Computed values

DFT-r2SCAN gives dilute-limit Ge incorporation in ordered Ta0.5Nb0.5C (R-3m) an E_sol(Ge_Nb) of 3.44 eV, a ΔH_sol(Ge on Nb site) at saturation of 3.44 eV and a Ge_Nb defect relaxation volume ΔV_rel of 0.0 Å^3.